Within PBEsol, Sn<sub>2</sub>CP<sub>4</sub> (Aea2, #41) is found to have an electronic DOS in a window of about ±0.4 eV centered on the Fermi energy of 0.238 states/eV per atom, a Hill-averaged shear modulus G<sub>H</sub> of 8.78 GPa, an aggregate Young's modulus Y (VRH) of 23.27 GPa, a Poisson's ratio ν<sub>H</sub> in the Hill approximation of 0.325, a polycrystalline P-wave velocity of 3.007 km/s and a transverse wave speed c<sub>T</sub> in a polycrystalline solid of 1.533 km/s. LiTiIrSn (F-43m) was studied in PBEsol+DMFT, where its largest long-lived d-shell local moment in the paramagnetic state equals 0.000 μB and its largest instantaneous d-shell magnetic moment equals 1.604 μB. Within HSE06, PdAl<sub>3</sub> (P2<sub>1</sub>/m, #11) is found to have a calculated E<sub>gap</sub> of 0.0 eV. Within r2SCAN, Li2Sr2PBi (P-6m2) is found to have an average volume per atom of 26 Å3/atom. Within r2SCAN+rVV10, Pd<sub>2</sub>Si<sub>3</sub> (P6<sub>3</sub>/mmc, #194) (+2.4% uniaxial deformation along [0001], cell otherwise fixed) is found to have an electronic DOS in a window of about ±0.2 eV centered on the Fermi energy of 0.268 states/eV per atom, a strain energy of 6.608 meV atom⁻¹ and a uniaxial stress (+ tensile, − compressive) of 5.374 GPa. In<sub>2</sub>Ga<sub>2</sub>N<sub>3</sub>Sb (Amm2, #38) was studied in HSE06, where its K<sub>0</sub> equals 71 GPa. MgSc<sub>2</sub>HfO<sub>6</sub> (R-3, #148) was studied in HSE06, where its calculated E<sub>gap</sub> equals 6.5 eV. Within HSE06, Zr<sub>3</sub>N<sub>2</sub> (R-3m, #166) is found to have a lowest optical phonon frequency at Γ (imaginary shown as negative) of 105.0 cm-1. Tl<sub>2</sub>PdO<sub>2</sub> (Cmc2<sub>1</sub>, #36) was studied in r2SCAN, where its hole eff. mass (directional harmonic avg.) equals 0.688 m_e. Within mBEEF, GeS (Cmcm, #63) is found to have a calculated E<sub>gap</sub> of 0.3 eV. When GeS (orthorhombic, Pnma) is measured, the band gap is 1.8 eV. Mn2FeNi (Pmm2) (at 4 GPa) was studied in MEAM (force field), where its lowest optical phonon frequency at Γ (imaginary shown as negative) equals 120.6 cm-1. Within r2SCAN, Y2InCu3O6 (C2/m) is found to have a shortest O–neighbor distance in the first coordination shell of 1.813 Å and a longest O–neighbour distance in the first coordination sphere of 1.814 Å.